r2SCAN+rVV10 gives TiMo3Se2Te6 (P3m1) (+2% uniaxial strain along [1-100], other dimensions held) a mean NN distance of 2.672 Å, a shortest center-to-vertex distance in the Ti coordination polyhedron of 2.538 Å and a maximum first-shell bond length around titanium of 2.800 Å. r2SCAN predicts that Ga4PAsSb2 (I-4) (on the lattice of In4PAsSb2) has a mean NN distance of 2.648 Å and a mean bond length between the Ga site and its 4 nearest neighbours of 2.721 Å. r2SCAN gives Ta3Ni (Pm-3n) (on the lattice of Ta3Pd) a mean NN distance of 2.659 Å and a mean bond length between the Ni site and its 12 nearest neighbours of 2.887 Å. r2SCAN gives CrB-type YGe ((001) plane strained biaxially by +1.6%, remaining dimensions unchanged) a mean NN distance of 2.852 Å, a shortest center-to-vertex distance in the Ge coordination polyhedron of 2.706 Å and a maximum first-shell bond length around germanium of 3.261 Å. r2SCAN gives TaCo2Ni (P4/mmm) (on the lattice of TaRh2Ni) a mean NN distance of 2.667 Å and a mean bond length between the Co site and its 12 nearest neighbours of 2.686 Å. PBEsol predicts that CaMn2Sn2 (I4/mmm) (on the lattice of BaMn2Sn2) has a mean NN distance of 2.877 Å and a mean bond length between the Ca site and its 16 nearest neighbours of 3.625 Å. PBEsol predicts that SbBN2 (P-4m2, #115) (lattice parameters set to AlBN2 values) has a mean NN distance of 1.644 Å and a mean bond length between the Sb site and its 4 nearest neighbours of 2.046 Å. r2SCAN+rVV10 predicts that SnI2 (P3m1, #156) (lattice parameters set to PbI2 values) has a mean NN distance of 3.203 Å and a mean bond length between the Sn site and its 6 nearest neighbours of 3.203 Å. r2SCAN gives MgPd3Pt2 (P-3m1) (on the lattice of MgPd3Ag2) a mean NN distance of 2.702 Å and a mean bond length between the Pt site and its 14 nearest neighbours of 2.922 Å. r2SCAN gives CaLaPdZn2 (Imm2, #44) ((100) plane strained biaxially by +2.4%, remaining dimensions unchanged) a mean NN distance of 2.796 Å, a shortest center-to-vertex distance in the La coordination polyhedron of 3.086 Å and a maximum first-shell bond length around lanthanum of 3.921 Å. PBEsol predicts that SrAlZn2Si2 (P-3m1) (on the lattice of SrMgZn2Si2) has a mean NN distance of 2.639 Å and a mean bond length between the Al site and its 12 nearest neighbours of 2.828 Å. r2SCAN predicts that CuHfSn (P6_3mc, #186) (lattice parameters set to CuTiSn values) has a mean NN distance of 2.636 Å and a mean bond length between the Hf site and its 14 nearest neighbours of 2.963 Å. r2SCAN predicts that SrMgZn2F8 (Cmmm, #65) ((001) plane strained biaxially by +2.4%, remaining dimensions unchanged) has a mean NN distance of 2.077 Å, a shortest center-to-vertex distance in the Zn coordination polyhedron of 2.014 Å and a maximum first-shell bond length around zinc of 2.148 Å. r2SCAN+rVV10 predicts that ZrVS3Se (P3m1, #156) (lattice parameters set to ZrSnS3Se values) has a mean NN distance of 2.529 Å and a mean bond length between the V site and its 6 nearest neighbours of 2.520 Å. PBEsol predicts that BaAl5 (P6/mmm, #191) (lattice parameters set to BaGa5 values) has a mean NN distance of 2.824 Å and a mean first-shell distance ⟨R⟩ for the Al site of 2.847 Å. r2SCAN predicts that ZnTl2Cl2 (I4/mmm) (on the lattice of HgTl2Cl2) has a mean NN distance of 3.226 Å and a mean bond length between the Zn site and its 16 nearest neighbours of 4.179 Å. HSE06 gives Zn7S3Te4 (Imm2, #44) ([001], [100] shear strain component = +4.5%) a mean NN distance of 2.464 Å, a shortest center-to-vertex distance in the S coordination polyhedron of 2.352 Å and a maximum first-shell bond length around sulfur of 2.512 Å. PBEsol gives Ba2RuRhSn2 (P-4m2, #115) (lattice parameters set to Ba2RuRhGe2 values) a mean NN distance of 2.823 Å and a mean bond length between the Sn site and its 4 nearest neighbours of 2.588 Å. r2SCAN predicts that MgLaY (I4mm, #107) ([110], [001] shear strain component = +1.12%) has a mean NN distance of 3.367 Å, a shortest center-to-vertex distance in the Mg coordination polyhedron of 3.248 Å and a maximum first-shell bond length around magnesium of 4.002 Å. PBEsol gives Fe4Co5 (I4/mmm, #139) (lattice parameters set to Fe4Pd5 values) a mean NN distance of 2.564 Å and a mean bond length between the Co site and its 12 nearest neighbours of 2.640 Å. HSE06 gives MgTiF6 (Fm-3m) (on the lattice of MgHfF6) a mean NN distance of 1.916 Å and a mean bond length between the Ti site and its 6 nearest neighbours of 1.892 Å. r2SCAN gives delafossite CuTaN2 (R-3m, #166) (lattice parameters set to NaTaN2 values) a mean NN distance of 2.207 Å and a mean bond length between the Cu site and its 6 nearest neighbours of 2.485 Å. PBEsol gives MgS (I-4m2) (on the lattice of MnS) a mean NN distance of 2.320 Å and a mean bond length between the Mg site and its 4 nearest neighbours of 2.320 Å. r2SCAN+rVV10 predicts that Sn2O3 (R-3, #148) ((0001) plane strained biaxially by +2.4%, remaining dimensions unchanged) has a mean NN distance of 2.098 Å, a shortest center-to-vertex distance in the Sn coordination polyhedron of 2.081 Å and a maximum first-shell bond length around tin of 2.166 Å.